1. the reaction Si2H6* + Cl* → SiH3SiH2* + HCl* on Si-terminated TiSi(210) (axes b < c < a): harmonic transition-state theory on r2SCAN+rVV10//rev-vdW-DF2 (remark: the same calculation in rev-vdW-DF2 missed its lab check on barriers; the barrier may be too low, as DFT didn't follow the whole path; the barrier may be far too high, as the path may not begin at the reactant's lowest pose) log10(k_rev/s⁻¹) at 300 °C, per site at unit coverages 1.4